Simulation summary

1. SnWO5 in Pm: GGA-PBE theoretical band gap 0.52 eV